Simulation summary

compound, space group, functional, remark, formation enthalpy [eV per atom]
Co3Ni2Si10, R-3m, MACE-MPA-0 (machine-learned potential), -, -0.44
monoclinic ZrTiSiGe, Pm, AM05, doubtful: it includes the strain energy of another functional's geometry, -0.84
ScAl2N3, P3m1, MACE-MPA-0+D3(BJ) (machine-learned potential), -, -1.50
orthorhombic Sn2GeSiO8, Cmmm, PBE, -, -1.79
Fe3Co2Ni, P2/m, MACE-MPA-0 (machine-learned potential), -, -0.01
rhombohedral Sc4InN5, R-3m, PBEsol, -, -1.62
orthorhombic HfZrSiGeO8, Imm2, PBE, doubtful: it includes the strain energy of another functional's geometry, -2.62
rhombohedral Sn3Si4C3Ge4, R3m, PBEsol, doubtful: it includes the strain energy of another functional's geometry, 0.40